DFT results

## fluorinated (-111) face of monoclinic-phase HfO2 carrying 18.3 fluorine atoms per square nanometer, surface F atom (bonded to Hf, and to B of the adsorbate; 0.5 Å below the adsorbate-free surface's top heavy atom) beside intact adsorbed BF3, adsorbed at an areal density of 0.76/nm²
r2SCAN on r2SCAN+rVV10 geometries results
remark: the surface is metastable, as it has a lower form; a bond of the surface opens
ground-state Bader charge of F: -0.78 e
Q_Bader of F (final state, incl. core-hole charge): -0.03 e

## clean TiN(100) surface, F atom (bonded to Ti of the surface) of the adsorbed product of the step WF6 → WF5* + F*, adsorbed at an areal density of 0.86/nm²
r2SCAN on r2SCAN+rVV10 geometries results
remark: the program warned about the relaxation's electronic state; the product may have lower forms
ground-state Bader charge of F: -0.65 e
Q_Bader of F (final state, incl. core-hole charge): 0.01 e
Bader electrons gained by the adsorbate upon core-hole creation (overestimates the charge transfer): 0.44